Simulation summary

According to DFT-PBEsol, InGaAs2 (P3m1) has an atomic volume of 25.4 Å³/atom.

According to MACE-MPA-0 (machine-learned potential), Ti2HfCN2 (C2) has an atomic volume of 10.5 Å³/atom.

At the MACE-MPA-0 (machine-learned potential) level, Al₅InN₂P₄ (Pm, no. 6) shows an atomic volume of 17.7 Å³/atom.

At the DFT (r2SCAN) level, BaSrTi₂O₆ (I4mm, no. 107) shows an atomic volume of 12.5 Å³/atom.